formula	space group	system	method	remark	result
Ca2FeO3Cl	-	ultrathin sheet, +2% equibiaxial in-plane strain	GGA-PBE	-	largest spin moment on one atom 3.517 μB; mean in-plane stress, positive in tension 5.033 N/m
Zr3Ni3Sb4	#220	-	GGA-PBE	-	largest spin moment on one atom 0.000 μB
SrSnCrNbO6	#216	-	r²SCAN	not the ground state	largest spin moment on one atom 2.761 μB
In2VCS	#187	-	HSEsol	-	largest spin moment on one atom 1.112 μB
LiNiRhO4	Imma	-	r²SCAN	-	largest spin moment on one atom 1.000 μB
NaEuHf2F11	I4/m	-	PBE+U	-	largest spin moment on one atom 6.740 μB
Bi2AlFeO6	#8	lattice parameters set to Bi2RuFeO6 values	WC	-	largest spin moment on one atom 3.735 μB
Mn2Co21B6	#225	-	GGA-PBE	-	largest spin moment on one atom 2.800 μB
CsTiBr3	#194	+3% isotropic strain within the (0001) plane	r²SCAN	doubtful: the k-mesh, or the interpolation on it, may be too coarse	largest spin moment on one atom 1.131 μB
NaBaCrO3	Cmce	-	r²SCAN	-	largest spin moment on one atom 2.820 μB
NiCdTi2O6	#146	-	GGA-PBEsol	-	largest spin moment on one atom 1.514 μB
Ni3SeO6	#146	-	GGA-PBEsol	-	largest spin moment on one atom 1.365 μB
Na2FeS2O6	#12	-	r²SCAN	-	largest spin moment on one atom 3.650 μB
Sr2CoReO6	I4/m	-	r²SCAN	not the ground state; doubtful	largest spin moment on one atom 2.512 μB
NiBrI	-	ultrathin sheet	GGA-PBE	-	largest spin moment on one atom 1.310 μB
CdMnS2	#156	lattice parameters set to CdZnS2 values	PBE+U	-	largest spin moment on one atom 4.199 μB